| Crystal | Symmetry | System | Functional | Remark | Result |
|---|---|---|---|---|---|
| Mg₄Pt₃ | #166 | Ni atom occupying a Pt lattice site (Ni_Pt) (14-fold site), 1-in-12 replacement | r2SCAN meta-GGA | - | unit-cell edge length a 4.445 Å; unit-cell parameter c 21.20 Å; average nearest-neighbor distance at the 14-coordinate dopant site 2.872 Å; change in average atomic volume -0.636 % |
| Cu3Sn | I4/mmm | - | SOGGA | - | density of states within about 0.4 eV of the Fermi energy 0.291 states/eV per atom |
| Ca₂Zn₄InGa₃ | #115 | neutral Zn vacancy (V_Zn) (site 3 of 3), 30-atom supercell, referenced to the pure elements | DFT (PBEsol) | - | ΔEf 0.7 eV |
| Ta₂Nb₄MoC₇ | #166 | - | HSE06 hybrid DFT | - | density of states within about 0.4 eV of the Fermi energy 0.305 states/eV per atom |
| Sc₃NiZn₂ | #123 | - | HSE06 hybrid DFT | doubtful: it includes the strain energy of another functional's geometry | formation energy -0.4 eV per atom |
| Ag₂TcBr₆ | - | isolated sheet | r2SCAN meta-GGA | - | unit-cell edge length a 6.919 Å; z_max − z_min of the atomic positions 2.886 Å |
| PdIn₂ | #70 | (010) surface, 4.9-Å-thick slab | WC | - | density of states within about 0.2 eV of the Fermi energy 0.596 states/eV per atom |
| Ag₃SeF₂ | #71 | (010) surface, 7.7-Å-thick slab | HSE03+SOC | - | density of states within about 0.2 eV of the Fermi energy 0.194 states/eV per atom |
| Ba₂RhNi₂ | #166 | - | SevenNet-0 (machine-learned potential) | - | min. optical phonon freq. at Γ (imag. as negative) 37.27 cm^-1 |
| SrRh2O6 | P-31m | neutral O interstitial, 27-atom cell | r2SCAN meta-GGA | - | greatest distance moved by any host atom 0.812 Å |
| Y2Cu3Zn4Al | P-4m2 | Ga substituting for Al, 1 in 4 | HSE06 hybrid DFT | - | density of states within about 0.4 eV of the Fermi energy 0.437 states/eV per atom |
| Pd2Ni2AgIn5 | P3m1 | (11-20) surface, 4.4 Å film | r2SCAN meta-GGA | - | avg. NN distance rNN 2.653 Å; film thickness (nucleus to nucleus) 2.862 Å; minimum interatomic distance 2.621 Å |
| Ba₂MgAl₂As₄ | #12 | neutral interstitial O atom (Oᵢ), 36-atom supercell, referenced to the pure elements | DFT (PBEsol) | - | ΔEf -2.6 eV |
| CoNi₂Al₂ | #139 | - | DFT (PBEsol) | without LO-TO splitting | highest phonon wavenumber at q = 0 (without LO–TO splitting) 372 cm^-1 |
| Hf₅ZrC₄N₂ | #156 | - | optB88-vdW | - | density of states within about 0.4 eV of the Fermi energy 0.171 states/eV per atom |
| CrMnRuAs | F-43m | (110) surface, 8.3 Å film | PBEsol+DMFT | - | calculated E_gap 0.0 eV |
| Co₅Pt₃Ge₄ | #6 | - | PET-OMat-S (machine-learned potential) | - | θD from the mean sound velocity 275.3 K |
| Sr₂CuO₃ (distrontium copper trioxide) | #71 | H atom occupying an O lattice site (H_O) (next to 2 Cu), with 3.7% hydrogen | HSE06 hybrid DFT | - | density of states within about 0.4 eV of the Fermi energy 0.100 states/eV per atom |
| BaSrSeTe | #160 | (11-20) surface, 7.0-Å-thick slab | PBEsol+D3(BJ) | - | ionisation energy 3.7 eV |
| Cu3AsSe4 | I-42m | S substituting for Se, 1 in 16 | r2SCAN meta-GGA | - | density of states within about 0.4 eV of the Fermi energy 0.341 states/eV per atom |
| Mn₂PtNi₉ | #65 | neutral Ni vacancy (V_Ni) (site 3 of 4), 24 atoms per supercell | DFT (PBEsol) | - | density of states within about 0.4 eV of the Fermi energy 1.356 states/eV per atom; spin polarization near EF -12.75 %; total magnetic moment per cell 22.74 Bohr magnetons; highest spin magnetic moment among all atomic sites 3.228 Bohr magnetons |
| RbKMgH₄ | #107 | - | r2SCAN meta-GGA | - | calculated max. energy gap near EF 3.880 eV; calculated electronic gap between occupied and empty levels 3.880 eV |
| MgZn2P2 | - | (11-20) film, about 8 Å thick (on the ordered crystal's own axes), with Be for the outermost Zn | r2SCAN meta-GGA | - | calculated minimum direct energy gap 1.742 eV |
| Cd4Hg2SSe5 | R3 | neutral F interstitial, 24-atom cell, from the pure elements | BEEF-vdW | doubtful: it includes the strain energy of another functional's geometry | ΔEf -1.7 eV |